DFT results

We ran r2SCAN+rVV10 on stannite Cu$_2$CdSiTe$_4$ (temp. 300 K) and found that its phonon frequency below which 50% of the heat is carried is 28 cm-1 and its phonon frequency below which 90% of the heat is carried is 72 cm-1.
We ran r2SCAN on Sc$_2$VO$_4$(AsO$_4$) (space group I$\bar{4}$m2) and found that its ordinary index of refraction n$_o$ (E ⊥ c) is 1.997 and its refractive index for polarisation parallel to the c-axis is 2.179.